Within PBEsol, a P substitutional on O (P_O) in WRb3O3F3 (space group R3, rhombohedral) (site fraction 1/9) is found to have a calculated widest gap near the Fermi level of 1.536 eV and a calculated gap between filled and empty levels of 0.266 eV. Ga7P3As4 (space group R3m, rhombohedral) was studied in r²SCAN+D3(BJ)-ATM, where its energy of formation equals -0.47 eV per atom.